Simulation summary

When SrGa<sub>5</sub> (P6/mmm) is calculated with LDA, the density of states within about 0.2 eV of the Fermi energy is 0.435 states/eV per atom.
We ran MACE-MPA-0 (machine-learned potential) on BaYPt<sub>2</sub>P<sub>2</sub> (P-3m1) and found that its E<sub>f</sub> is -1.20 eV atom⁻¹.
When a neutral Mg-on-Rh antisite defect in Mg<sub>2</sub>RhAu (P4/mmm) (32-atom cell) is calculated with AM05, the density of states within about 0.4 eV of the Fermi energy is 0.317 states/eV per atom.
When Cd substituting for Zn in Ag9Zn2Ga (P4/mmm) (1 in 4) is calculated with r2SCAN, the density of states within about 0.4 eV of the Fermi energy is 0.281 states/eV per atom.
When K-site Na in KHClI (Pm) (1 in 8) is calculated with DD-PBE0, the computed maximum gap around the Fermi energy is 6.770 eV and the computed gap between the highest occupied and lowest unoccupied levels is 6.770 eV.
When LaNiSb (P6<sub>3</sub>/mmc) is calculated with r2SCAN+rVV10, the E<sub>f</sub> is -0.97 eV atom⁻¹.
When Cu2Sn2P3Sb (C2) is calculated with r2SCAN, the mean interatomic distance between phosphorus and its 2 nearest neighbouring atoms is 2.265 Å.
We ran DD-RSH-CAM on Bi substituting for Ge (4-fold site) in SnGe2Si3N8 (R3m) (1 in 4) (remark: doubtful) and found that its computed maximum gap around the Fermi energy is 0.440 eV.
When Cr-site Cu in TiCr<sub>2</sub> (Fd-3m) (1 in 16) is calculated with r2SCAN, the a-axis length is 6.827 Å, the ⟨d<sub>NN</sub>⟩ (dopant site, 6-fold coordination) is 2.460 Å and the relative variation of the volume per atom is 0.122 %.
We ran SCAN on kyanite (Al<sub>2</sub>SiO<sub>5</sub>) and found that its computed maximum gap around the Fermi energy is 6.578 eV and its computed gap between the highest occupied and lowest unoccupied levels is 6.578 eV. As measured, it has a band gap of 9.4 eV (kyanite, 300 K, normal-incidence specular reflectance).
When Ta<sub>2</sub>WC<sub>3</sub> (I4/mmm) is calculated with HSE06, the density of states within about 0.2 eV of the Fermi energy is 0.320 states/eV per atom.
We ran r2SCAN on Ba<sub>2</sub>LaTaO<sub>6</sub> (R-3) and found that its computed maximum gap around the Fermi energy is 4.209 eV and its computed gap between the highest occupied and lowest unoccupied levels is 4.209 eV.
We ran r2SCAN on D024 TiPd3 (P63/mmc) and found that its density of states within about 0.4 eV of the Fermi energy is 0.440 states/eV per atom.
When Li<sub>3</sub>TaO<sub>4</sub>(010) (C2/m) (4.6 Å film) is calculated with PBEsol, the surface formation energy is 1.94 J m-2.
When Cs-site Ra in Cs<sub>2</sub>SrCdAs<sub>2</sub> (P-4m2) (1 in 8) is calculated with r2SCAN, the ΔE<sub>sub</sub> is 0.02 eV.
When ZnCd<sub>5</sub>Se<sub>3</sub>S<sub>3</sub> (Pm) is calculated with LDA (remark: doubtful: it includes the strain energy of another functional's geometry), the E<sub>f</sub> is -0.63 eV atom⁻¹.